Computed values

Formula	Space group	Functional	Remark	Energy of formation [eV per atom]
PbHfO3	R3m	WC	-	-2.62
SrPtP	P-6m2	rMS-RPBEl	-	-1.05
Y6AlGaSe4	C2/m	rMS-RPBEl	doubtful: it includes the strain energy of another functional's geometry	-1.38
Y2CuPt	Fm-3m	SCAN	-	-0.92
MgCu3B	P6_3/mmc	r²SCAN	-	0.09
Au2Al2SeS3	P1	SevenNet-0 (machine-learned potential)	-	-0.64
TaNb2WP4	Pmm2	HSE06	-	-0.98
Zr2CrMn2Fe	C2/m	r²SCAN	doubtful	-0.12